Simulation summary

Formula	System	Functional	Remark	²⁹Si isotropic hyperfine coupling constant [MHz]	Silicon-29 dipolar hyperfine coupling constant (A∥ − A_iso)/2 [MHz]
Si	complex formed by a substitutional zinc impurity and a fluorine interstitial, charge 0, spin 1/2, about Cs symmetry, nucleus: Si with 4 Si at 2.36 Å, 3.7 Å from the atom with the most spin, mean of 2 alike	r2SCAN on HSE06 geometries	the isotropic part lacks core polarization	-15.3	-3.77